| Crystal | Space group | Method | Absorption of a small sphere in water (400 to 700 nm) [μm²/μm³] | Absorption of a small sphere in water (700 to 1350 nm) [μm²/μm³] |
|---|---|---|---|---|
| ZnNi2La2 | Cmmm | r2SCAN meta-GGA | 18 | 4.8 |
| Pd3Zr2Mg | P4/mmm | r2SCAN meta-GGA | 27 | 4.5 |
| InIrNiHf | F-43m | r2SCAN meta-GGA | 12 | 7.4 |
| RuMnRbAs2 | I-4m2 | r2SCAN meta-GGA | 16 | 6.5 |
| GaAuV2 | P4/nmm | r2SCAN meta-GGA | 9.3 | 3.5 |
| Bi3Pt2Ba3 | Cmcm | r2SCAN+rVV10 | 13 | 7.9 |
| Au5Ca6Sb | Immm | r2SCAN meta-GGA | 30 | 7.4 |
| Al4Au3Ca2Ge2 | Cmmm | r2SCAN meta-GGA | 19 | 7.4 |
| Al2Sr4TlO9 | I4/mmm | r2SCAN meta-GGA | 3.9 | 5.9 |
| Ni2Ca3Si4 | C2/m | r2SCAN meta-GGA | 19 | 8.6 |
| RbMo3S3 | P63/m | r2SCAN meta-GGA | 4.9 | 0.89 |
| LaZn2 | P-62m | r2SCAN meta-GGA | 16 | 4.0 |
| Pt3YB | P21/m | r2SCAN meta-GGA | 14 | 4.1 |
| Ir3TiSc2 | Cmmm | r2SCAN meta-GGA | 14 | 5.7 |
| Sn4PdRh3 | Pm | r2SCAN meta-GGA | 16 | 4.7 |
| Au4AgBa5 | P4/mmm | r2SCAN meta-GGA | 32 | 16 |
| Ir9LaSr2 | R-3m | r2SCAN meta-GGA | 12 | 3.3 |
| MgRhAl5 | P4/mmm | r2SCAN meta-GGA | 11 | 3.1 |
| Al2Cu5Mg | P4/mmm | r2SCAN meta-GGA | 18 | 3.3 |
| Y4GeAsTe2 | P2/m | r2SCAN+rVV10 | 12 | 6.2 |
| Sc2MgIn5 | Pbam | r2SCAN meta-GGA | 14 | 3.1 |
| Al2Au2AgCa | P-3m1 | r2SCAN meta-GGA | 23 | 4.1 |
| IrNi2Fe2 | C2/m | r2SCAN meta-GGA | 11 | 3.2 |
| Au3Sr2Sb | Fmmm | r2SCAN meta-GGA | 22 | 4.3 |